crystal  symmetry  system  method  remark  result
rhombohedral SrCaTi2O6  R3, No. 146  -  MACE-MPA-0 (machine-learned potential)  -  energy relative to the composition-weighted average of CaTiO3 and SrTiO3 in their R-3 forms 1.007 meV/atom
rhombohedral Tl6MoO12  R-3, No. 148  -  r²SCAN  -  hole eff. mass (directional harmonic avg.) 3.030 m0
tetragonal InAlSi2  P4/mmm, No. 123  -  PET-MAD-S 1.6 (machine-learned potential)  -  Hill-averaged shear modulus G_H 12.56 GPa; Young's modulus (Voigt–Reuss–Hill average) 35.07 GPa; elastic stiffness constant C11 80.31 GPa; elastic stiffness constant C12 67.24 GPa; elastic stiffness constant C13 39.65 GPa; elastic stiffness constant C33 65.46 GPa
orthorhombic Cd3STe2  Imm2, No. 44  (001) biaxial strain, ε = -1%  Stillinger-Weber (force field)  -  V/N 30.3 Å³/atom
cubic BaSrAuSb  F-43m, No. 216  -  PBEsol+D3(BJ)  -  electron effective mass 0.12 m0
orthorhombic Hg4MgSe4Te  Imm2, No. 44  -  r²SCAN  -  minimum optical phonon frequency ω_min at the Γ point (imaginary modes negative) 13.05 cm⁻¹
rhombohedral LiAlSnPbO6  R3, No. 146  -  SevenNet-l3i5 (machine-learned potential)  -  Debye temperature (elastic) 458.8 K
tetragonal SrMgZnGa2  I-4m2, No. 119  4 GPa  GGA-PBEsol  without LO-TO splitting  ω_max(Γ) 274 cm⁻¹
SrCaAgAs  F-43m  -  r²SCAN  -  minimum optical phonon frequency ω_min at the Γ point (imaginary modes negative) 76.12 cm⁻¹
hexagonal Ca2NI  P6_3/mmc, No. 194  (10-10) biaxial strain, ε = +1%  LDA  -  calculated lowest direct band-gap energy E_dir 2.394 eV
orthorhombic MnIrPtAu  Pmmm, No. 47  -  HSEsol  -  calculated bandgap energy 0.00 eV
LiBa4AgC2O10  I-42m  -  r²SCAN  -  V/N 14.5 Å³/atom
monoclinic InGaSbP  Cm, No. 8  -  r2SCAN+SOC  doubtful: it includes the strain energy of another functional's geometry  energy relative to the composition-weighted average of InGaP2 and InGaSb2 in their Cm forms 49.36 meV/atom
Cr3Si-type Nb3Rh  -  uniaxial ε_[110] = +1%, ε_⊥ = 0  GGA-PBEsol  -  minimum optical phonon frequency ω_min at the Γ point (imaginary modes negative) 104.6 cm⁻¹
trigonal Pb2CoZnO2Se2  P3m1, No. 156  -  HISS  not the ground state  calculated bandgap energy 2.40 eV
rhombohedral Ca2LaTaO6  R-3, No. 148  -  GGA-PBEsol  -  elastic stiffness constant C13 74.49 GPa; elastic stiffness constant C33 193.1 GPa; elastic stiffness constant C44 58.67 GPa; ν_H 0.295; longitudinal wave velocity of the polycrystalline aggregate 6.120 km/s; polycrystalline transverse sound velocity 3.301 km/s
monoclinic Sn2PtS4Se2  C2/m, No. 12  (100) biaxial strain, ε = +1%  r2SCAN+D3(BJ)  -  lattice parameter along the a axis 12.91 Å; unit-cell parameter b 3.721 Å; c lattice constant 8.937 Å; density ρ 5.782 g cm⁻³; mean nearest-neighbour (NN) spacing 2.483 Å; minimum distance from S to its nearest neighbors 2.385 Å
tetragonal Si7Ge  I-42m, No. 121  -  HSE  -  calculated bandgap energy 1.08 eV
trigonal BaLaZn2Ga2  P-3m1, No. 164  -  SevenNet-l3i5 (machine-learned potential)  -  elastic stiffness constant C44 9.91 GPa; ν_H 0.348; longitudinal wave velocity of the polycrystalline aggregate 3.274 km/s; polycrystalline transverse sound velocity 1.581 km/s; Debye temperature (elastic) 177.5 K
trigonal Sn2SiS3Se3  P3m1, No. 156  -  rVV10  -  electron effective mass 0.55 m0
trigonal Ta3MoN2  P3m1, No. 156  -  PET-OMat-S (machine-learned potential)  -  V/N 13.3 Å³/atom
HfWS2Te2  P3m1  -  rVV10  -  minimum optical phonon frequency ω_min at the Γ point (imaginary modes negative) 15.94 cm⁻¹
WReS3Se  P3m1  -  vdW-DF-cx  -  calculated bandgap energy 0.00 eV
orthorhombic Ag2HgSiS2Te2  Fmm2, No. 42  -  r²SCAN  without LO-TO splitting  ω_max(Γ) 512 cm⁻¹